Relaxed structures from a DFT study of these cases:
- a regular Ge-Ge bond with added NH near the interface of nitrided GeO2 on Ge(001)
- a regular Ge-Ge bond near the interface of nitrided GeO2 on Ge(001)

They can include metastable forms and reference structures, such as a clean host or a free molecule. Learned potentials proposed many of the starting structures, and made any amorphous part.

A periodic cell (Ge125H5N9O56), relaxed in r2SCAN:
195
Lattice="11.3532 0 0 0 11.3532 0 0.4159 -0.037 28.0251" pbc="T T T"
O 5.474 11.332 0.02
O 0.14 6.191 0.18
O 5.75 5.407 0.296
Ge 6.974 6.618 0.834
Ge 4.5 10.03 0.767
Ge 1.226 0.948 0.854
H 7.651 3.852 0.942
Ge 9.95 3.909 0.876
Ge 10.685 10.606 0.937
Ge 4.451 4.381 1.002
Ge 1.507 7.058 1.018
Ge 7.426 1.598 1.145
N 8.325 3.192 1.332
Ge 5.869 8.477 2.101
Ge 0.251 2.757 2.213
Ge 0.205 8.712 2.237
Ge 2.963 11.27 2.249
Ge 8.824 0.024 2.326
Ge 8.755 5.694 2.251
Ge 5.683 2.76 2.389
Ge 2.957 5.681 2.395
Ge 10.112 7.22 3.611
Ge 7.312 9.882 3.583
Ge 4.292 1.352 3.742
Ge 1.562 4.198 3.712
Ge 7.253 4.276 3.668
Ge 4.431 7.165 3.682
Ge 10.123 1.5 3.759
Ge 1.621 9.931 3.786
Ge 0.133 5.701 5.037
Ge 5.852 11.305 5.033
Ge 0.177 0.037 5.135
Ge 8.656 2.89 5.124
Ge 5.84 5.704 5.09
Ge 8.672 8.527 5.105
Ge 2.943 2.806 5.177
Ge 3.033 8.514 5.162
Ge 7.257 1.399 6.48
Ge 4.407 4.274 6.505
Ge 10.081 4.306 6.518
Ge 1.584 7.057 6.507
Ge 7.241 7.117 6.527
Ge 4.458 9.938 6.54
Ge 10.105 9.953 6.521
Ge 1.547 1.413 6.609
Ge 3.016 -0.011 7.949
Ge 8.677 0.012 7.935
Ge 5.832 2.829 7.89
Ge 8.672 5.713 7.93
Ge 0.173 8.502 7.907
Ge 0.126 2.87 7.965
Ge 2.992 5.66 7.956
Ge 5.844 8.519 7.975
Ge 4.423 1.421 9.335
Ge 7.244 4.27 9.302
Ge 10.105 7.113 9.344
Ge 1.607 9.889 9.346
Ge 10.069 1.44 9.393
Ge 1.573 4.251 9.383
Ge 4.411 7.087 9.39
Ge 7.276 9.947 9.363
Ge 5.841 0.013 10.747
Ge 0.178 11.311 10.733
Ge 3.005 2.81 10.766
Ge 8.626 2.902 10.77
Ge 5.85 5.649 10.773
Ge 0.166 5.704 10.765
Ge 3.001 8.501 10.835
Ge 8.691 8.518 10.764
Ge 1.612 1.34 12.158
Ge 7.183 1.486 12.162
Ge 4.428 4.215 12.186
Ge 10.06 4.339 12.173
Ge 7.285 7.086 12.18
Ge 4.481 9.94 12.206
Ge 10.124 9.905 12.181
Ge 1.564 7.065 12.253
Ge 8.666 0.068 13.438
Ge 11.468 2.797 13.417
Ge 3.078 -0.016 13.645
Ge 3.026 5.597 13.604
Ge 5.9 8.492 13.615
Ge 5.761 2.809 13.705
Ge 8.691 5.766 13.692
Ge 11.471 8.463 13.688
Ge 10.044 1.46 14.865
Ge 1.517 4.095 14.862
Ge 7.352 10.032 14.909
Ge 7.278 4.24 15
Ge 4.46 7.045 14.997
Ge 1.642 9.888 14.99
Ge 4.38 1.372 15.252
Ge 9.992 7.206 15.3
Ge 11.564 0.09 16.152
Ge 0.336 5.688 16.251
Ge 2.758 8.132 16.347
Ge 8.723 2.863 16.352
Ge 6.017 5.784 16.405
Ge 2.523 2.548 16.511
Ge 9.053 9.267 16.505
Ge 5.973 11.271 16.5
O 1.694 6.754 16.566
O 7.221 7.027 16.892
N 1.219 1.331 17.194
H 9.655 3.709 17.212
N 10.458 10.315 17.181
O 4.945 10.172 17.458
Ge 7.242 1.58 17.786
O 11.535 4.764 17.792
N 2.965 3.622 18.005
O 5.406 5.245 17.982
O 5.702 2.453 18.066
O 3.176 8.218 18.057
N 8.073 9.388 18.103
Ge 7.319 7.774 18.493
Ge 4.701 3.771 18.607
Ge 4.545 9.023 18.722
Ge 1.55 0.647 18.841
O 11.218 7.873 18.847
Ge 11.11 9.617 18.772
O 1.387 10.248 18.796
Ge 1.56 4.454 18.855
O 5.736 7.844 19.184
O 3.209 0.96 19.275
N 8.199 1.113 19.336
O 8.391 6.834 19.461
Ge 8.437 10.604 19.489
O 1.891 5.995 19.605
O 8.546 4.006 19.805
O 0.418 0.947 20.133
O 10.043 10.17 20.058
O 0.995 3.58 20.25
Ge 0.483 6.877 20.16
O 4.139 9.708 20.264
O 4.816 3.786 20.357
Ge 8.86 5.578 20.545
Ge 3.913 0.022 20.583
Ge 8.461 2.436 20.642
O 7.221 10.045 20.599
O 5.41 0.866 20.835
O 10.569 5.843 20.819
Ge 11.64 2.32 21.191
Ge 5.401 2.521 21.427
O 1.119 7.885 21.427
O 9.938 2.398 21.608
O 7.112 2.674 21.783
O 2.882 0.102 21.976
O 7.964 5.665 22.054
Ge 7.317 9.958 22.338
O 8.22 8.464 22.598
O 1.229 2.248 22.683
O 4.217 2.569 22.742
H 5.94 10.034 22.942
O 8.399 11.248 22.895
Ge 2.804 1.53 22.987
Ge 7.419 6.992 23.05
O 5.696 7.339 22.951
Ge 1.496 7.445 23.067
O 1.632 5.665 23.229
O 3.046 8.129 23.52
O 11.526 8.259 23.901
Ge 4.469 7.344 24.191
Ge 8.6 0.048 24.632
O 3.004 0.865 24.587
O 4.171 5.656 24.576
Ge 2.505 5.136 24.692
O 7.66 6.697 24.731
O 9.367 1.574 25.025
O 2.603 3.463 25.201
Ge 11.068 9.376 25.164
O 9.397 9.914 25.167
O 0.481 10.962 25.173
O 6.911 11.296 25.212
O 10.299 5.839 25.732
O 4.902 8.201 25.665
Ge 2.058 0.019 25.793
H 7.072 4.006 25.795
O 1.761 6.266 25.793
N 8.066 4.144 25.937
Ge 8.556 5.868 25.957
O 5.072 1.977 26.128
O 2.609 9.764 26.17
Ge 8.979 2.648 26.394
Ge 3.446 2.576 26.523
Ge 11.598 6.652 26.542
Ge 6.34 0.846 26.602
O 11.316 8.386 26.605
Ge 3.869 8.822 26.956
N 2.291 1.244 27.131
O 10.467 3.183 27.197
N 7.811 1.583 27.326
O 8.248 6.909 27.344
H 10.502 10.336 27.588
O 3.717 3.783 27.77
O 3.095 7.488 27.801

A periodic cell (Ge125H5N9O56, charge +1, net moment 1 μB), relaxed in r2SCAN:
195
Lattice="11.3532 0 0 0 11.3532 0 0.4159 -0.037 28.0251" pbc="T T T"
O 5.48 0.031 0.034
O 5.664 5.457 0.208
O 0.109 6.192 0.156
Ge 4.517 10.046 0.744
Ge 1.229 0.944 0.844
Ge 6.934 6.585 0.779
Ge 9.962 3.929 0.867
Ge 10.669 10.603 0.931
Ge 4.429 4.402 0.962
Ge 1.481 7.052 1
Ge 7.394 1.585 1.123
N 8.658 2.833 1.504
Ge 5.878 8.469 2.078
Ge 0.315 2.778 2.215
Ge 8.68 5.643 2.221
Ge 0.177 8.696 2.234
Ge 2.971 11.262 2.243
Ge 8.786 11.315 2.331
Ge 5.699 2.814 2.366
Ge 2.945 5.681 2.387
H 8.7 2.903 2.513
Ge 4.428 7.165 3.648
Ge 10.087 7.161 3.579
Ge 7.317 9.82 3.6
Ge 4.329 1.352 3.709
Ge 10.165 1.444 3.744
Ge 1.609 4.187 3.734
Ge 7.212 4.281 3.726
Ge 1.627 9.906 3.766
Ge 0.14 5.678 5.032
Ge 5.863 11.28 5.024
Ge 0.202 0 5.149
Ge 8.681 2.852 5.139
Ge 5.816 5.727 5.111
Ge 8.687 8.476 5.116
Ge 2.981 2.777 5.184
Ge 3.038 8.501 5.155
Ge 7.265 1.369 6.478
Ge 4.421 4.25 6.516
Ge 10.096 4.285 6.519
Ge 1.589 7.043 6.496
Ge 7.257 7.097 6.545
Ge 4.463 9.924 6.533
Ge 10.114 9.92 6.519
Ge 1.569 1.394 6.608
Ge 5.852 2.809 7.9
Ge 8.683 5.684 7.945
Ge 0.185 8.482 7.915
Ge 8.689 11.341 7.938
Ge 0.142 2.849 7.97
Ge 2.999 5.647 7.956
Ge 5.85 8.508 7.98
Ge 3.028 11.323 7.958
Ge 4.435 1.406 9.339
Ge 7.255 4.248 9.314
Ge 10.113 7.095 9.347
Ge 1.616 9.873 9.35
Ge 10.079 1.421 9.391
Ge 1.584 4.236 9.382
Ge 4.417 7.073 9.39
Ge 7.284 9.932 9.366
Ge 0.188 11.297 10.742
Ge 5.852 0.001 10.758
Ge 3.016 2.798 10.772
Ge 8.64 2.882 10.781
Ge 5.858 5.636 10.782
Ge 0.175 5.689 10.773
Ge 3.01 8.487 10.843
Ge 8.7 8.504 10.772
Ge 1.621 1.331 12.161
Ge 7.191 1.475 12.171
Ge 4.437 4.202 12.191
Ge 10.066 4.327 12.177
Ge 7.291 7.077 12.182
Ge 4.487 9.928 12.21
Ge 10.132 9.895 12.186
Ge 1.572 7.053 12.256
Ge 11.477 2.79 13.427
Ge 8.674 0.055 13.452
Ge 3.033 5.588 13.613
Ge 5.905 8.482 13.626
Ge 5.77 2.802 13.72
Ge 8.697 5.759 13.698
Ge 11.48 8.454 13.698
Ge 3.085 11.331 13.653
Ge 10.047 1.459 14.871
Ge 1.524 4.09 14.868
Ge 7.349 10.027 14.916
Ge 7.285 4.24 15.008
Ge 4.461 7.04 15.001
Ge 1.648 9.885 14.995
Ge 4.385 1.365 15.26
Ge 9.994 7.204 15.302
Ge 11.569 0.09 16.163
Ge 0.339 5.685 16.259
Ge 8.727 2.861 16.361
Ge 6.021 5.789 16.415
Ge 2.764 8.132 16.362
Ge 2.526 2.546 16.524
Ge 9.054 9.273 16.517
Ge 5.976 11.266 16.518
O 1.69 6.761 16.561
O 7.208 7.049 16.891
N 1.225 1.329 17.2
H 9.662 3.703 17.221
N 10.462 10.317 17.186
O 4.945 10.158 17.459
Ge 7.24 1.586 17.797
O 11.538 4.76 17.795
N 2.968 3.628 18.008
O 5.408 5.255 17.989
O 5.701 2.464 18.053
O 3.182 8.209 18.07
N 8.072 9.398 18.11
Ge 7.319 7.782 18.5
Ge 4.704 3.778 18.611
Ge 4.546 9.022 18.739
O 11.213 7.876 18.841
Ge 11.109 9.619 18.783
O 1.386 10.249 18.802
Ge 1.548 0.648 18.853
Ge 1.562 4.455 18.863
O 5.742 7.851 19.206
O 3.209 0.963 19.278
N 8.204 1.127 19.34
O 8.402 6.831 19.442
Ge 8.436 10.618 19.495
O 1.887 6 19.604
O 8.541 4.017 19.813
O 0.411 0.952 20.138
O 10.038 10.174 20.066
Ge 0.477 6.882 20.157
O 1.003 3.579 20.255
O 4.136 9.716 20.274
O 4.821 3.796 20.359
Ge 8.858 5.589 20.548
Ge 3.913 0.032 20.59
O 7.203 10.087 20.598
Ge 8.458 2.449 20.651
O 5.408 0.881 20.84
O 10.568 5.848 20.821
Ge 11.635 2.325 21.197
Ge 5.4 2.534 21.435
O 1.113 7.903 21.413
O 9.935 2.407 21.616
O 7.11 2.684 21.794
O 2.881 0.113 21.982
O 7.957 5.695 22.054
Ge 7.302 9.998 22.336
O 8.208 8.503 22.565
O 1.222 2.256 22.689
O 4.214 2.583 22.748
O 5.678 7.369 22.929
O 8.383 11.285 22.909
Ge 2.799 1.545 22.985
Ge 7.405 7.037 23.026
H 5.929 10.071 22.952
Ge 1.481 7.466 23.054
O 1.609 5.687 23.226
O 3.027 8.15 23.519
O 11.506 8.271 23.888
Ge 4.456 7.359 24.171
Ge 8.599 0.069 24.643
O 2.994 0.888 24.591
O 4.16 5.669 24.551
Ge 2.492 5.159 24.679
O 7.651 6.804 24.72
O 9.378 1.582 25.066
O 0.471 10.969 25.149
O 2.573 3.485 25.193
Ge 11.054 9.386 25.151
O 9.385 9.93 25.171
O 6.921 -0.014 25.252
H 7.057 4.067 25.535
N 8.043 4.19 25.736
O 10.294 5.882 25.663
O 4.89 8.205 25.654
Ge 2.042 0.022 25.779
O 1.767 6.283 25.803
Ge 8.551 5.902 25.885
O 5.037 2.001 26.107
O 2.595 9.774 26.176
Ge 8.911 2.73 26.339
Ge 3.407 2.585 26.503
Ge 11.584 6.667 26.512
Ge 6.317 0.91 26.609
O 11.31 8.401 26.595
Ge 3.865 8.833 26.942
N 2.261 1.25 27.118
O 10.341 3.356 27.177
N 7.745 1.738 27.337
O 8.278 6.868 27.335
H 10.503 10.339 27.573
O 3.673 3.765 27.781
O 3.099 7.516 27.827

A periodic cell (Ge125H5N9O56, charge +1, net moment 1 μB), relaxed in r2SCAN:
195
Lattice="11.3532 0 0 0 11.3532 0 0.4159 -0.037 28.0251" pbc="T T T"
O 5.58 5.465 0.078
O 5.523 0.162 0.25
O 0.212 6.36 0.229
Ge 10.519 3.861 0.359
Ge 6.86 6.539 0.726
Ge 1.272 0.852 0.848
Ge 4.567 10.081 0.756
Ge 10.627 10.658 0.923
Ge 4.38 4.468 0.967
Ge 1.56 7.229 1.077
Ge 7.602 2.114 1.182
N 8.845 3.698 1.451
Ge 5.925 8.488 2.051
Ge 0.432 2.695 2.226
Ge 8.828 0.25 2.28
H 9.306 3.316 2.285
Ge 8.3 5.43 2.34
Ge 0.087 8.739 2.258
Ge 2.975 11.19 2.267
Ge 5.671 2.913 2.392
Ge 2.961 5.772 2.41
Ge 10.021 7.017 3.476
Ge 7.358 9.96 3.495
Ge 4.347 1.331 3.671
Ge 1.64 4.215 3.715
Ge 4.465 7.216 3.679
Ge 10.193 1.54 3.803
Ge 1.559 9.918 3.81
Ge 7.027 4.229 3.978
Ge 0.122 5.656 5.007
Ge 8.682 8.489 4.986
Ge 5.874 11.293 5.007
Ge 3.007 2.786 5.149
Ge 0.196 0.047 5.189
Ge 8.665 2.867 5.207
Ge 5.733 5.793 5.244
Ge 3.019 8.521 5.16
Ge 7.249 1.357 6.508
Ge 10.088 4.319 6.549
Ge 1.568 7.04 6.484
Ge 7.262 7.179 6.54
Ge 10.091 9.906 6.483
Ge 4.452 9.953 6.527
Ge 1.583 1.44 6.614
Ge 4.366 4.257 6.576
Ge 5.842 2.822 7.912
Ge 8.678 5.742 7.938
Ge 0.175 8.492 7.894
Ge 8.672 11.315 7.933
Ge 3.028 -0.001 7.956
Ge 0.137 2.872 7.977
Ge 2.943 5.651 7.984
Ge 5.833 8.544 7.982
Ge 7.253 4.279 9.303
Ge 1.61 9.886 9.335
Ge 4.426 1.423 9.356
Ge 10.072 1.416 9.375
Ge 1.552 4.249 9.421
Ge 4.402 7.084 9.382
Ge 10.113 7.123 9.359
Ge 7.265 9.943 9.387
Ge 0.18 11.301 10.729
Ge 5.84 0.015 10.766
Ge 3.002 2.81 10.782
Ge 8.635 2.894 10.757
Ge 5.845 5.649 10.77
Ge 11.508 5.708 10.791
Ge 2.999 8.499 10.831
Ge 8.686 8.516 10.776
Ge 1.607 1.333 12.161
Ge 7.187 1.491 12.164
Ge 4.426 4.22 12.192
Ge 10.051 4.331 12.181
Ge 7.279 7.081 12.183
Ge 4.475 9.935 12.211
Ge 10.122 9.907 12.185
Ge 1.568 7.067 12.263
Ge 8.667 0.072 13.441
Ge 11.464 2.792 13.42
Ge 3.032 5.603 13.617
Ge 5.897 8.49 13.619
Ge 3.071 11.332 13.647
Ge 5.759 2.81 13.703
Ge 8.68 5.758 13.695
Ge 11.467 8.463 13.688
Ge 10.041 1.461 14.872
Ge 1.516 4.091 14.859
Ge 7.352 10.03 14.906
Ge 7.27 4.237 15.003
Ge 4.466 7.051 15.015
Ge 1.633 9.886 14.992
Ge 4.378 1.368 15.246
Ge 9.99 7.201 15.295
Ge 11.556 0.086 16.157
Ge 0.334 5.683 16.247
Ge 2.749 8.135 16.348
Ge 8.717 2.866 16.354
Ge 6.023 5.779 16.416
Ge 2.518 2.54 16.506
Ge 9.052 9.258 16.501
Ge 5.971 11.271 16.496
O 1.691 6.751 16.558
O 7.261 6.98 16.92
N 1.216 1.326 17.192
H 9.645 3.715 17.214
N 10.448 10.316 17.186
O 4.93 10.184 17.453
Ge 7.231 1.585 17.781
O 11.527 4.763 17.789
N 2.956 3.615 17.995
O 5.397 5.237 17.983
O 5.687 2.442 18.074
O 3.149 8.242 18.059
N 8.069 9.376 18.093
Ge 7.317 7.766 18.506
Ge 4.687 3.765 18.603
Ge 4.534 9.031 18.715
Ge 1.534 0.652 18.846
Ge 1.555 4.447 18.848
Ge 11.091 9.625 18.785
O 1.368 10.254 18.817
O 11.213 7.881 18.858
O 5.713 7.835 19.151
O 3.188 0.97 19.297
N 8.187 1.119 19.33
Ge 8.412 10.609 19.472
O 1.906 5.991 19.584
O 8.353 6.869 19.553
O 8.553 4.017 19.796
O 0.387 0.958 20.125
Ge 0.506 6.879 20.148
O 10.008 10.17 20.067
O 0.999 3.582 20.253
O 4.131 9.708 20.264
O 4.787 3.787 20.354
O 7.135 10.064 20.522
Ge 3.896 0.02 20.591
Ge 8.445 2.447 20.633
Ge 8.888 5.573 20.555
O 10.599 5.839 20.802
O 5.389 0.866 20.862
Ge 11.619 2.329 21.185
Ge 5.383 2.53 21.424
O 1.163 7.865 21.425
O 9.918 2.398 21.608
O 7.094 2.699 21.767
O 2.873 0.092 21.996
O 8.074 5.625 22.116
Ge 7.147 9.893 22.25
O 8.17 8.478 22.475
O 1.207 2.248 22.678
O 4.199 2.586 22.744
H 5.748 9.858 22.811
O 8.093 11.222 22.932
Ge 2.788 1.543 22.971
O 5.786 7.205 23.032
Ge 7.527 6.981 23.062
Ge 1.545 7.428 23.06
O 1.624 5.656 23.302
O 3.12 8.075 23.489
O 11.574 8.235 23.905
Ge 4.515 7.285 24.213
O 2.983 0.928 24.596
O 4.202 5.604 24.611
Ge 8.455 11.29 24.633
O 7.993 6.888 24.729
Ge 2.521 5.151 24.751
O 9.238 1.467 24.907
Ge 11.058 9.387 25.108
O 9.371 9.854 25.078
O 0.467 10.97 25.143
O 2.545 3.489 25.292
H 7.238 4.043 25.533
O 6.909 11.248 25.517
N 8.241 4.157 25.64
O 4.952 8.17 25.671
Ge 2.049 0.015 25.759
O 10.478 5.739 25.856
Ge 8.724 5.86 25.904
O 1.889 6.352 25.863
O 2.647 9.762 26.08
O 5.06 1.998 26.195
Ge 8.99 2.608 26.209
Ge 3.415 2.558 26.555
Ge 11.706 6.741 26.57
O 11.296 8.441 26.58
Ge 6.362 0.971 26.793
Ge 3.94 8.909 26.91
O 10.53 2.717 27.036
N 2.283 1.2 27.133
N 7.786 1.918 27.395
O 8.373 6.744 27.389
H 10.469 10.368 27.566
O 3.609 3.703 27.881
O 3.193 7.655 27.905

A periodic cell (Ge125H5N9O56, charge +2), relaxed in r2SCAN:
195
Lattice="11.3532 0 0 0 11.3532 0 0.4159 -0.037 28.0251" pbc="T T T"
O 5.642 5.475 0.074
O 5.794 0.22 0.246
O 10.78 5.806 0.157
Ge 10.479 4.058 0.48
Ge 6.911 6.585 0.683
Ge 1.289 0.914 0.83
Ge 4.672 10.183 0.817
Ge 4.511 4.404 0.943
Ge 10.705 10.631 0.868
Ge 1.846 7.239 0.987
Ge 7.211 1.41 1.092
N 8.882 4.078 1.369
Ge 5.972 8.504 2.025
Ge 0.429 2.794 2.118
H 8.96 3.332 2.059
Ge 0.13 8.645 2.092
Ge 3.012 11.287 2.241
Ge 8.88 0.082 2.291
Ge 8.366 5.589 2.348
Ge 5.769 2.866 2.385
Ge 3.069 5.686 2.387
Ge 10.061 7.065 3.481
Ge 4.499 7.241 3.65
Ge 7.372 9.905 3.558
Ge 4.365 1.383 3.702
Ge 10.177 1.607 3.675
Ge 1.636 4.228 3.691
Ge 1.616 9.872 3.684
Ge 7.101 4.266 3.91
Ge 0.187 0.042 5.035
Ge 0.145 5.681 4.99
Ge 8.732 8.491 5.024
Ge 5.886 11.306 5.008
Ge 3.035 8.524 5.126
Ge 2.998 2.813 5.15
Ge 8.686 2.885 5.158
Ge 5.745 5.766 5.197
Ge 1.569 1.402 6.543
Ge 7.275 1.38 6.481
Ge 10.115 4.314 6.519
Ge 1.588 7.054 6.467
Ge 7.284 7.146 6.514
Ge 4.468 9.949 6.508
Ge 10.125 9.951 6.454
Ge 4.374 4.273 6.564
Ge 3.027 -0.006 7.918
Ge 0.152 2.849 7.937
Ge 5.855 2.83 7.889
Ge 8.693 5.72 7.921
Ge 0.192 8.514 7.865
Ge 8.696 11.339 7.911
Ge 2.958 5.666 7.972
Ge 5.855 8.529 7.95
Ge 4.43 1.422 9.319
Ge 7.265 4.274 9.294
Ge 10.125 7.13 9.323
Ge 1.622 9.89 9.322
Ge 10.085 1.425 9.366
Ge 1.566 4.239 9.385
Ge 4.419 7.089 9.37
Ge 7.285 9.944 9.35
Ge 5.848 0.011 10.73
Ge 8.645 2.894 10.75
Ge 0.191 11.305 10.716
Ge 3.014 2.807 10.757
Ge 5.857 5.649 10.757
Ge 0.161 5.701 10.754
Ge 3.013 8.504 10.816
Ge 8.699 8.515 10.75
Ge 1.619 1.336 12.147
Ge 7.193 1.483 12.144
Ge 4.437 4.214 12.174
Ge 10.063 4.334 12.166
Ge 1.574 7.062 12.234
Ge 7.293 7.083 12.166
Ge 4.49 9.938 12.195
Ge 10.132 9.904 12.167
Ge 8.672 0.064 13.424
Ge 11.474 2.792 13.408
Ge 3.084 -0.018 13.633
Ge 3.031 5.595 13.591
Ge 5.909 8.488 13.604
Ge 5.77 2.804 13.69
Ge 8.69 5.759 13.681
Ge 11.477 8.457 13.671
Ge 10.049 1.454 14.856
Ge 1.52 4.094 14.852
Ge 7.359 10.03 14.899
Ge 7.282 4.234 14.991
Ge 4.466 7.042 14.983
Ge 1.648 9.883 14.974
Ge 4.385 1.37 15.241
Ge 9.994 7.202 15.286
Ge 11.57 0.079 16.142
Ge 0.337 5.687 16.241
Ge 8.726 2.857 16.343
Ge 2.764 8.128 16.333
Ge 6.017 5.776 16.395
Ge 2.524 2.548 16.503
O 1.691 6.758 16.547
Ge 9.061 9.265 16.499
Ge 5.973 11.263 16.492
O 7.223 7.019 16.877
N 1.231 1.32 17.175
H 9.66 3.704 17.199
N 10.473 10.3 17.177
O 4.945 10.166 17.45
Ge 7.237 1.576 17.774
O 11.534 4.772 17.784
N 2.957 3.616 18.005
O 5.402 5.24 17.97
O 3.185 8.201 18.041
O 5.698 2.446 18.056
N 8.077 9.382 18.094
Ge 7.325 7.764 18.479
Ge 4.698 3.766 18.597
Ge 4.551 9.009 18.71
Ge 1.557 0.64 18.825
Ge 11.119 9.613 18.777
O 1.398 10.241 18.794
Ge 1.553 4.454 18.852
O 11.227 7.871 18.889
O 5.747 7.84 19.182
O 3.209 0.962 19.28
N 8.194 1.104 19.322
O 8.4 6.829 19.45
Ge 8.441 10.6 19.477
O 1.881 5.987 19.625
O 8.556 3.995 19.793
O 0.417 0.947 20.107
O 10.043 10.172 20.056
O 0.956 3.599 20.248
Ge 0.474 6.861 20.193
O 4.814 3.775 20.35
O 4.138 9.69 20.254
Ge 8.851 5.567 20.532
Ge 3.913 0.003 20.57
Ge 8.459 2.425 20.626
O 7.228 10.049 20.599
O 5.41 0.845 20.832
O 10.547 5.852 20.865
Ge 11.626 2.312 21.169
Ge 5.403 2.504 21.407
O 1.128 7.835 21.489
O 9.927 2.365 21.604
O 7.112 2.653 21.774
O 2.894 0.075 21.979
O 7.905 5.638 22.021
Ge 7.273 9.937 22.329
O 8.139 8.428 22.618
O 1.221 2.234 22.66
O 4.229 2.547 22.74
Ge 2.799 1.527 22.946
O 5.573 7.282 22.875
H 5.892 10.04 22.926
Ge 7.305 6.955 22.983
O 8.372 11.176 22.969
Ge 1.485 7.481 23.139
O 1.603 5.747 23.535
O 3.004 8.202 23.634
O 11.515 8.269 23.98
Ge 4.475 7.441 24.216
O 2.949 0.897 24.578
O 7.436 6.657 24.692
Ge 8.621 11.289 24.685
O 4.144 5.852 24.89
Ge 2.515 5.235 24.955
O 9.419 1.438 25.071
O 2.68 3.517 25.247
Ge 11.052 9.295 25.294
O 9.374 9.81 25.285
O 0.444 10.89 25.297
O 10.22 5.925 25.416
O 6.96 11.266 25.38
H 7.156 3.894 25.473
N 8.145 4.079 25.601
O 5.05 8.446 25.553
Ge 2.041 0.02 25.778
Ge 8.494 5.825 25.768
O 5.048 1.916 26.148
Ge 9.056 2.677 26.273
O 1.685 6.037 26.294
O 2.643 9.798 26.252
Ge 3.431 2.565 26.539
Ge 6.436 0.999 26.621
Ge 11.372 6.503 26.571
O 11.292 8.255 26.724
Ge 4.109 9.084 26.884
O 10.592 3.153 26.978
N 2.276 1.246 27.114
O 8.348 6.738 27.278
N 7.84 1.862 27.371
H 10.493 10.424 27.523
O 3.706 3.688 27.862
O 3.518 7.742 27.93
